DFT results

* Ag2HgGeTe4 (I-4): r²SCAN+rVV10 κ_L along a at 300 K (BTE, r2SCAN) 0.43 W/(m K), lattice thermal cond. κ_latt ∥ b (T = 300 K, r2SCAN, Boltzmann eq.) 0.43 W/(m K), c-axis lattice thermal conductivity at 300 K from the Boltzmann transport equation with r2SCAN 0.30 W/(m K), r2SCAN BTE mean free path Λ_50 at 50% thermal conductivity accumulation at 300 K 5.2 nm, mean κ_lat at 300 K with no phonon–isotope scattering (r2SCAN phonon BTE) 0.39 W/(m K), proportion of heat-carrying phonon scattering due to four-phonon interactions in an r2SCAN BTE calculation at 300 K 33.6 %
* ZrNF (P2_1/c): r²SCAN shear modulus G 66 GPa, E 173 GPa
* cryolite-type K3YF6 (P2_1/c): r²SCAN0, of the electrons alone, at long wavelengths n_max − n_min 0.007, RI 1.367
* KSrCu2Te4 (I4mm), (112) surface: r²SCAN+rVV10 E_surf 0.48 J m-2
* Zr4GaC2(130) surface (Cmcm): r²SCAN E_surf 1.79 J m-2
* ordered CuIn0.5Al0.5O2 (P-3m1): PBEsol, with the gap widened to HSE06's high-frequency dielectric constant with the band gap corrected to the HSE06 value 4.7, static dielectric constant ε_0 with a scissor correction to the HSE06 gap 8.7
* Ba3NiO4 (R-3c): PBEsol+U, on the structure from r²SCAN, of the electrons alone, at long wavelengths n_max − n_min 0.089, RI 2.119
* Cu2MgSiSe2S2 (C2): r²SCANh enthalpy of formation -0.79 eV/atom
* Ti3SnN (Cmcm), spin-orbit: if heavy: Eliashberg theory (on r²SCAN's linear response, with PBEsol's spin-orbit correction) r2SCAN superconducting transition temperature from isotropic Eliashberg theory including any spin-orbit correction 0.2 K, T_c (anisotropic Eliashberg, r2SCAN, any SOC correction included) 0.3 K, electron-phonon coupling strength 0.38, logarithmic average phonon frequency ω_log 21.9 meV, r2SCAN electronic specific heat coefficient γ, including any spin-orbit correction 10.52 mJ/(mol K²), intrinsic London penetration depth from r²SCAN, with any correction for spin-orbit coupling 80 nm
* Nb5Si3B (P63/mcm): r²SCAN mass per unit volume 6.99 g/cm³, decomposition energy ΔE_d (compound minus competing phases) -6 meV atom⁻¹, E_coh 6.55 eV/atom, DOS at E_F 0.46 per eV per atom
* α-Ti2O3: r²SCAN+DMFT at 600 K with no U on the anions, paramagnetic, from the conductivity under 0.5 eV plasma energy ħω_p from σ_1(ω) below 0.5 eV in dynamical mean-field theory 2.11 eV
* Y6Pt2C (P21/c): HSE HSE06 BTE mean free path Λ_50 at 50% thermal conductivity accumulation at 300 K 23.8 nm, Γ_4ph/Γ_total of heat-carrying modes (300 K, BTE, HSE06) 16.9 %
* PrIrIn2 (Cmcm): r²SCAN, with independent particles extinction coefficient κ of the film at a wavelength of 193 nm 2.15, 193 nm refractive index (RI) of the film 1.35
* ordered Mg0.25Hg0.25Zn0.5S (I-42m): r²SCAN mass per unit volume 4.62 g/cm³, decomposition energy ΔE_d (compound minus competing phases) 30 meV atom⁻¹, E_coh 3.04 eV/atom
* Sc4GeTe4 (C2/m), temperature: 300, mass of: Sc, mass: 127.6: Boltzmann equation in r²SCAN, with Sc's mass set to 127.6 average phonon linewidth-to-frequency ratio at 300 K from the r2SCAN Boltzmann transport equation with the mass of one element modified 0.92 %, relative coherence contribution to the lattice thermal conductivity at 300 K (BTE, r2SCAN, one element's mass changed) 2.46 %, Γ_4ph/Γ_total of heat-carrying phonons at 300 K (r2SCAN, BTE, mass of one element changed) 6.1 %, mean free path above which phonons carry half of the heat at 300 K (Boltzmann transport equation, r²SCAN, altered mass for one element) 38.1 nm
* Na2(O2)Br (C2/c): r²SCAN+rVV10 average volume per atom 18.0 Å³ per atom